Computed values

Crystal, Space group, System, Method, Remark, Result, experiment
Sc2YInO6, R3, "+1.5% biaxial strain in (0001), no Poisson relaxation", r2SCAN, -, average electron effective mass 0.53 m_0, -
InGa2P3, Imm2, -, PBEsol+D3(BJ), -, computed minimum direct band gap 1.449 eV, -
GST-225, P1, "P1 configuration, 50% heteroatomic pairs", PBE, -, heat of formation -0.08 eV per atom, "Ge2Sb2Te5 (layered tetradymite-like, P-3m1): formation enthalpy -96.16 kJ/mol (298 K, silver-saturated, extrapolated from 455-505 K, EMF of galvanic cells)"
Zn2STe, R3m, "+1.6% biaxial strain in the (0001) plane, other dimensions held", PET-OMAD-S (machine-learned potential), without LO-TO splitting, maximum zone-center phonon frequency (no LO-TO splitting) 286 cm^-1, -
Sc2InAl2N5, R3m, R3m order with 12% unlike pairs, r2SCAN, doubtful: it includes the strain energy of another functional's geometry, heat of formation -1.35 eV per atom, -
SnSi5Ge6, P3m1, -, PBEsol, -, heat of formation 0.06 eV per atom, -
ScSb3Se4Te2, R3m, -0.5% biaxial strain in the (0001) plane, LDA, -, computed minimum direct band gap 0.479 eV, -
InAlS3, R3c, under +4.5% shear between [11-20] and [0001], HSE06@PBE, -, computed E_g 2.33 eV, -